Computed values

## YNi2SbO6 [R3]
r2SCAN+U results
nearest-neighbour bond length d(Sb–O): 1.98 Å
nearest-neighbour bond length d(Ni–O): 2.03 Å
nearest-neighbour bond length d(Y–O): 2.19 Å